crystal, symmetry, system, functional, remark, net spin magnetisation per cell [μ_B], maximum local spin moment [μ_B]
Ca2Nb2O7, Fd-3m, "Lu substituting for Nb, 1 in 8", PBEsol, doubtful, 1.889, 0.346
SrNiH6, No. 166, "neutral H monovacancy, 32-atom supercell", MS0, -, 1, 0.649
Li2TaBiO6, No. 146, "Hf replacing Ta, on 1 of 7 sublattice sites", r2SCAN, -, 1, 0.053
Ruddlesden-Popper Ba2ZrO4, -, "Co replacing Zr, on 1 of 5 sublattice sites", r2SCAN+rVV10, -, 5, 3.270
alpha-plumbous oxide, -, "Mo replacing Pb, on 1 of 16 sublattice sites", optB86b-vdW, "doubtful: the moment doesn't fit the electron count, so bands are partly filled on this k-mesh", 1.852, 1.434
alpha-technetium(III) chloride, -, "Ru replacing Tc, on 1 of 6 sublattice sites", PBEsol, -, 1, 0.392
Rb2NaAsF6, No. 225, "Cd replacing Na, on 1 of 4 sublattice sites", LDA, doubtful, 0.402, 0.139
AlPO4, Cmcm, "Ge substituting for P, 1 in 8", optB88-vdW, -, 1, 0.276
ordered CuGa0.75Al0.25O2, No. 164, "N replacing O (site 1 of 4), doped with 3.12% nitrogen", r2SCAN+D3(BJ)-ATM, -, 1, 0.174
YCuOSe, No. 129, "Ni replacing Cu, on 1 of 8 sublattice sites", optB86b-vdW+U, -, 0.999, 0.873
barium aluminum tantalate, No. 225, "neutral antisite Ta on the Al sublattice, 40-atom supercell", HLE17, "doubtful: the moment doesn't fit the electron count, so bands are partly filled on this k-mesh", 1.33, 0.541
BaSr2MgSi2O8, P-3m1, "In substituting for Si, 1 in 6", r2SCAN, -, 1, 0.520
Cd4Zn2S5Te, Cm, "neutral Cd vacancy (site 2 of 4), 24-atom cell", vdW-DF2, "doubtful: the moment doesn't fit the electron count, so bands are partly filled on this k-mesh", 0.850, 0.123
BaLa2S4, No. 122, "Sb replacing S, on 1 of 16 sublattice sites", r2SCAN, -, 1, 0.352
zinc-blende InP, F-43m, "Co substituting for In, 1 in 16", TASK, "doubtful: the moment doesn't fit the electron count, so bands are partly filled on this k-mesh", 2.889, 2.246
CaV2O6, C2/m, "W substituting for V, 1 in 6", WC, -, 1, 0.259